First-principles data

rhombohedral Pb2HfNbO6 (R3m) by SevenNet-l3i5 (machine-learned potential) -> volume 14.3 Å³ per atom
hexagonal LaCl3 (P63/m) by PBE -> volume 27.4 Å³ per atom
monoclinic ordered Mg0.5Zn0.5O (Pm) by SevenNet-l3i5 (machine-learned potential) -> volume 12.3 Å³ per atom
monoclinic ordered Ta0.75Nb0.25NO (Cm), biaxial ε∥ = +1%, (001) plane by vdW-DF-C09 -> volume 13.6 Å³ per atom